r2SCAN+rVV10 run on hydroxylated (001) surface of monoclinic ZrO2 with 7.5 bridging OH groups per nm², C atom (in C9H17N2Zr; bonded to H, 2 C and Zr; one of 5 alike) of the adsorbed product of the step O-H* + ZrCp(NMe2)3 → O-Zr(C5H5)(NMe2)2* + HNMe2, surface coverage 0.93 nm⁻² (remark: the product may have lower forms) finished: carbon–hydrogen bond length = 1.08 angstrom, d_C-C = 1.41 angstrom, carbon–zirconium bond length = 2.61 angstrom, z coordinate relative to the highest non-hydrogen atom of the slab without adsorbate = 3.6 angstrom
r²SCAN run on amorphous ternary oxide containing indium and zinc in a mole ratio of 1 to 1, Zn atom (bonded to 4 O; 3.75 Å from the defect) at interstitial H (charge -1; as H on metal; nearest metals Zn at 1.6 Å, In at 1.9 Å, Zn at 2.2 Å, In at 3.2 Å and In at 3.2 Å) (remark: not checked against measurements; a learned potential made the glass; usually not the lowest form at this charge; without the cell's charged background, about 0.2 eV higher per unit of positive charge; with the core hole its sign may differ) finished: Zn 1s XPS binding energy shift (initial-state approximation) referenced to the mean of all Zn sites in the defect-free film = 0.42 eV, initial-state Zn 1s core-level binding energy shift relative to the same atom in the defect-free structure = -0.02 eV
PBEsol + non-self-consistent spin-orbit coupling on rescaled r2SCAN geometries run on intermetallic Al3Ir (P63/mmc, no. 194), isolated [10-10] nanowire with a diameter of 0.92 nm, made, wire stoichiometry Al24Ir8, 32 atoms in the 1D unit cell (remark: partly reconstructed from the ideal cut) finished: density of states at the Fermi level = 0.415 states/(eV atom)
PBEsol run on Al diffusion along the coincidence interface of Cu(111) with Ta-terminated trigonal Ta2N(0001), 13:9 coincidence cell, rotation angle 13.9°, Ta2N strained by -1.2% and -1.2% (remark: the same calculation in r2SCAN missed its lab check; an idealized interface) finished: activation energy for diffusion along [-101] (including any defect formation energy) = 1.61 eV, activation energy for diffusion along [1-21] (including any defect formation energy) = 1.61 eV, activation energy difference relative to bulk diffusion, along the easiest direction = -0.37 eV, Q_gb,min − Q_bulk + E_seg = -0.47 eV